{"compound": "h⁺ in MgO at +0.7% and 0% strain", "method": "VASP (tuned hybrid, single points)", "hopping activation energy E_a [eV]": 0.175}